{"formula": "Y6MoO12", "sg": "R-3", "xc": "DFT (PBEsol)", "average high-frequency dielectric constant": 4.917, "direction-averaged n(0)": 2.217}